compound, theory, remark, result, experimental value
monolayer α-In2Se3 (tetrahedral In down) on Os(0001), r²SCAN+rVV10 with HSE06 band edges, "the sheet didn't stay whole; this method failed a lab check: a barrier's change between two contacts, against spectra", electron barrier 0.00764 eV; hole barrier 1.53 eV, -
FeB-type ZrGe (110)/cubic CdTe (110) interface, r²SCAN+rVV10 with HSE06 band edges, this method failed a lab check: a barrier's change between two metals on one substrate, electron barrier 0.189 eV; hole barrier 1.10 eV, -
cubic NiAl (110)/rhombohedral Ga₇Te₁₀ (01-12) interface, r²SCAN+rVV10 with HSE06 band edges, this method failed a lab check: a barrier's change between two metals on one substrate, electron barrier 0.754 eV; hole barrier 0.733 eV, -
monolayer GaSe on Os(0001), r²SCAN+rVV10 with HSE06 band edges, "this method failed a lab check: a barrier's change between two contacts, against spectra", electron barrier 0.833 eV; hole barrier 2.15 eV, -
antifluorite Ir₂P (110)/cubic ScPdSb (110) interface, r²SCAN+rVV10 with HSE06 band edges, this method failed a lab check: a barrier's change between two metals on one substrate, electron barrier 0.513 eV; hole barrier -0.113 eV, -
orthorhombic W₂C (111)/orthorhombic antiperovskite Sr₃SiO (010) interface, r²SCAN+rVV10 with HSE06 band edges, this method failed a lab check: a barrier's change between two metals on one substrate, electron barrier 0.699 eV; hole barrier -0.0153 eV, -
hexagonal C (0001)/orthorhombic SiSe₂ (110) interface, r²SCAN+rVV10 with HSE06 band edges, this method failed a lab check: a barrier's change between two metals on one substrate, electron barrier 0.884 eV; hole barrier 1.77 eV, -
Fm-3m Pt(110) on P2/c LuTaO4(010), r²SCAN+rVV10 with HSE06 band edges, this method failed a lab check: a barrier's change between two metals on one substrate, electron barrier 1.81 eV; hole barrier 3.90 eV, -
monoclinic MoO₂ (010)/cubic HfO₂ (111) interface, r²SCAN+rVV10 with HSE06 band edges, this method failed a lab check: a barrier's change between two metals on one substrate, electron barrier 2.75 eV; hole barrier 2.69 eV, -
R-3m PtCoO2(01-12) on Pm-3m SrTiO3(110), r²SCAN+rVV10 with HSE06 band edges, this method failed a lab check: a barrier's change between two metals on one substrate, electron barrier 0.440 eV; hole barrier 2.90 eV, -
Pt(001) on GeO2(110) (rutile structure), r²SCAN+rVV10 with HSE06 band edges, -, electron barrier 1.02 eV, -
monolayer phosphorene on As(01-12), r²SCAN+rVV10 with HSE06 band edges, "this method failed a lab check: a barrier's change between two contacts, against spectra", electron barrier 0.600 eV; hole barrier 0.917 eV, -
Al–GaSb (110) interface, r²SCAN with HSE06 band edges, this method failed a lab check: a barrier's change between two contacts on one III–V crystal; this method failed a lab check: a barrier's change between two nitrides or other such compounds on Si or Ge, electron barrier 0.383 eV; hole barrier 0.155 eV, "Al on GaSb: Schottky barrier for electrons 0.6 eV (300 K, n-type; average where reported values spread)"
Im-3m Li(110) on C2/m NiPS3(001), r²SCAN+rVV10 with HSE06 band edges, this method failed a lab check: a barrier's change between two metals on one substrate, electron barrier 0.983 eV; hole barrier 2.01 eV, -
Ta₂O₅ (100) (B-type pentoxide type) with a Pd (111) overlayer, r²SCAN+rVV10 with HSE06 band edges, -, electron barrier 1.18 eV, -
Ca–Ga₂AsP (110) interface, r²SCAN with HSE06 band edges, this method failed a lab check: a barrier's change between two contacts on one III–V crystal; this method failed a lab check: a barrier's change between two nitrides or other such compounds on Si or Ge, electron barrier 0.922 eV; hole barrier 0.886 eV, -
Zn on ZnSe(001), r²SCAN with HSE06 band edges, this method failed a lab check: a barrier's change between two contacts on one III–V crystal; this method failed a lab check: a barrier's change between two nitrides or other such compounds on Si or Ge, electron barrier 0.636 eV; hole barrier 1.65 eV, "Zn on ZnSe: Schottky barrier for electrons 0.85 eV ((001) face, laterally homogeneous contact)"
amorphous Nb₂Sr₂O₇ in contact with 4H-SiC, r²SCAN with hybrid band edges, a learned potential made the glass; this method failed a lab check: barrier for electrons, electron barrier -0.197 eV, -
"tetragonal NbP (001)/cubic Si (100) interface, coincidence cell 3", r²SCAN+rVV10 with HSE06 band edges, this method failed a lab check: a barrier's change between two metals on one substrate, electron barrier 0.563 eV; hole barrier 0.552 eV, -
fcc Pt (100)/half-Heusler DyNiSb (100) interface, r²SCAN+rVV10 with HSE06 band edges, this method failed a lab check: a barrier's change between two metals on one substrate; 4f levels left out, electron barrier 0.244 eV; hole barrier 0.188 eV, -
"fcc Au (111)/ferroelectric orthorhombic ZrO₂ (100) interface, coincidence cell 4", r²SCAN+rVV10 with HSE06 band edges, this method failed a lab check: a barrier's change between two metals on one substrate, electron barrier 1.62 eV; hole barrier 3.88 eV, "Au on ZrO2: Schottky barrier for electrons 3.5 eV (ALD film on (100) Si, internal photoemission)"
Ti₅Si₃–InAlP₂ (110) interface, r²SCAN with HSE06 band edges, this method failed a lab check: a barrier's change between two contacts on one III–V crystal; this method failed a lab check: a barrier's change between two nitrides or other such compounds on Si or Ge, electron barrier 0.847 eV; hole barrier 1.39 eV, -
hexagonal Pt₂B (0001)/TiO₂ (110) (P4₂/mnm) interface, r²SCAN+rVV10 with HSE06 band edges, this method failed a lab check: a barrier's change between two metals on one substrate, electron barrier 0.480 eV; hole barrier 2.89 eV, -
CsCl-type TbZn (110)/rhombohedral AlF₃ (01-12) interface, r²SCAN+rVV10 with HSE06 band edges, this method failed a lab check: a barrier's change between two metals on one substrate; 4f levels left out, electron barrier 2.79 eV; hole barrier 7.95 eV, -